YMg3 [Pm-3m] was studied in DFT-LDA (remark: without LO-TO splitting), where its top zone-centre optical mode equals 233 cm-1.